First-principles data

[DFT (r2SCAN)] Sc₂HfGa (P4/mmm, no. 123): 400–700 nm absorption cross section per volume of a sphere in water in the small-particle limit = 17 μm²/μm³, 700–1350 nm absorption cross section per volume of a sphere in water in the small-particle limit = 5.7 μm²/μm³
[DFT (r2SCAN)] ordered Ta₀.₄Nb₀.₆ (C2/m, no. 12): 400–700 nm absorption cross section per volume of a sphere in water in the small-particle limit = 15 μm²/μm³, 700–1350 nm absorption cross section per volume of a sphere in water in the small-particle limit = 4.2 μm²/μm³